Computed values

monoclinic Ga3Al3N5As in Cm, No. 8, gallium-site zinc (Zn_Ga) (site 3 of 3), 16.7% Zn substitution by DFT (PBE) -> lattice parameter a 12.42 Å, cell length b 3.223 Å, cell length c 7.947 Å, avg. dopant–NN distance (4 neighbors) 2.056 Å, volumetric strain based on volume per atom -0.541 %
HfNbGa4 in Pmmm, W substituting for Nb, 1 in 6 by DFT (PBE) -> lattice parameter a 2.913 Å, cell length b 4.066 Å, cell length c 8.760 Å, avg. dopant–NN distance (14 neighbors) 2.954 Å, volumetric strain based on volume per atom -0.366 %
trigonal CrHf2CN2 in P3m1, No. 156 by DFT (PBEsol) -> lattice parameter a 3.173 Å, cell length c 7.349 Å
tetragonal Al2GaPSb2 in I-4m2, No. 119 by r2SCAN meta-GGA -> lattice parameter a 4.194 Å, cell length c 17.73 Å, ρ 4.240 g cm⁻³, mean nearest-neighbour (NN) spacing 2.535 Å, mean interatomic distance between aluminum and its 4 nearest neighbouring atoms 2.543 Å
fcc elemental tin by DFT (PBE) -> lattice parameter a 4.829 Å, ρ 7.003 g cm⁻³, mean nearest-neighbour (NN) spacing 3.414 Å, minimum distance between any two atoms 3.414 Å [experiment: Sn (phase not stated): density 7.3 g/cm³ (293 K, higher of two allotrope values)]
tetragonal ReSTe in I-4m2, No. 119 by DFT (PBE) -> lattice parameter a 7.188 Å, cell length c 10.16 Å
monoclinic Sn3PtSe8 in P2/m, No. 10, tin-site antimony (Sb_Sn) (site 3 of 3), site fraction 1/6 by PBE+D3(BJ) -> lattice parameter a 6.624 Å, cell length b 3.841 Å, cell length c 11.35 Å, avg. dopant–NN distance (6 neighbors) 2.776 Å, volumetric strain based on volume per atom 0.177 %
orthorhombic GaSc2Al3N6 in Amm2, No. 38, nitrogen-site carbon (C_N) (site 4 of 6), site fraction 1/12 by DFT (PBEsol) -> lattice parameter a 4.313 Å, cell length b 4.310 Å, cell length c 12.51 Å, avg. dopant–NN distance (6 neighbors) 2.131 Å, volumetric strain based on volume per atom 1.119 %
triclinic Ge6Si in P1, No. 1, germanium-site gallium (Ga_Ge) (site 1 of 12), site fraction 1/24 by DFT (PBEsol) -> lattice parameter a 3.972 Å, cell length b 6.921 Å, cell length c 12.03 Å, avg. dopant–NN distance (4 neighbors) 2.442 Å, volumetric strain based on volume per atom 0.141 %
monoclinic In2AlN2As in Pm, No. 6, aluminum-site lead (Pb_Al) (site 1 of 2), site fraction 1/4 by DFT (PBEsol) -> lattice parameter a 6.912 Å, cell length b 3.550 Å, cell length c 8.881 Å, avg. dopant–NN distance (3 neighbors) 2.511 Å, volumetric strain based on volume per atom 7.330 %
rhombohedral RuPdSi4 in R-3m, No. 166 by DFT (PBE) -> lattice parameter a 4.043 Å, cell length c 19.96 Å, ρ 5.637 g cm⁻³, mean nearest-neighbour (NN) spacing 2.452 Å, minimum distance between any two atoms 2.430 Å
orthorhombic AlP (aluminum monophosphide) in Imm2, No. 44, (110) biaxial strain, ε∥ = -1% by DFT (PBEsol) -> lattice parameter a 3.830 Å, cell length b 3.895 Å, cell length c 5.416 Å